Simulation summary

According to HSE06 on r2SCAN geometries, an O atom (bonded to 2 In and 2 Zn; to 1 In and 3 Zn without the defect; 3.04 Å from the defect) at an O vacancy holding one H (charge +1; as H on metal; the missing O was bonded to 1 In and 2 Zn; nearest metals Zn at 2.0 Å, Zn at 2.2 Å, In at 2.5 Å, Zn at 3.0 Å and In at 3.1 Å) in amorphous indium gallium zinc oxide with an atomic ratio of In:Ga:Zn = 2:1:3 (remark: such values missed their lab check; a learned potential made the glass) has a ¹⁷O quadrupolar coupling constant C_Q of -1.63 MHz. According to DFT-r2SCAN, an O atom (bonded to 1 In and 2 Ga; 2.70 Å from the defect) at interstitial H (charge -1; as H on metal; nearest metals Ga at 1.6 Å, Ga at 2.1 Å, Zn at 2.9 Å, Ga at 3.2 Å and Ga at 3.2 Å) in amorphous indium gallium zinc oxide with an atomic ratio of In:Ga:Zn = 2:1:2 (remark: such values missed their lab check; a learned potential made the glass; usually not the lowest form at this charge) has a ¹⁷O quadrupolar coupling constant C_Q of 5.77 MHz and an asymmetry parameter of the nuclear quadrupole interaction of 0.24. At the r2SCAN with semicore states level, an O atom (bonded to 4 In at 2.15 to 2.31 Å) (the lower in coupling of 2 such) in a-In-Zn-O (cation ratio In:Zn = 5:1) (defect-free, quenched sample 1) (remark: such values missed their lab check; a learned potential made the glass; the sign means little, as η is near 1) shows a ¹⁷O quadrupolar coupling constant C_Q of 2.39 MHz. According to LAK on r2SCAN geometries, an O atom (bonded to 4 In; 3.94 Å from the defect) at interstitial H (charge -1; as a hydroxyl; nearest metals Ga at 2.6 Å, In at 2.6 Å, Ga at 2.6 Å, In at 2.7 Å and Ga at 3.1 Å) in amorphous indium gallium zinc oxide with an atomic ratio of In:Ga:Zn = 2:2:1 (remark: such values missed their lab check; a learned potential made the glass; it may ionize in a larger cell; metals trap two of the electrons, and in HSE06 such forms are almost never as stable as charge +1; the sign means little, as η is near 1) has a ¹⁷O quadrupolar coupling constant C_Q of 1.96 MHz.